DFT results

When an In-on-Zr substitution (site 1 of 2) in HfZr₂TiSe₈ [P3m1] (on 1 of 8 sublattice sites) is calculated with r2SCAN+D3(BJ), the substitution energy E_sub is 3.99 eV.